First-principles data

Crystal & Case & Functional & Remark & Result \\
\hline
P42/nmc-phase HfO2 (tetragonal) & lattice-matched to the polar phase's (011) plane under -1% biaxial strain, in its own preferred orientation by energy & r2SCAN+rVV10 & the tetragonal cell is distorted, and is tetragonal only on average & mean Z* of Hf 5.19 e; mean Z* of O -2.59 e \\
o-Hf0.5Zr0.5O2 (Pca2₁, polar) & (011) layer biaxially strained by +2%, one Hf16Zr16O64 quasirandom cell, no configurational averaging & r2SCAN+rVV10 & - & mean Z* of Hf 5.24 e; mean Z* of Zr 5.32 e; mean Z* of O -2.64 e \\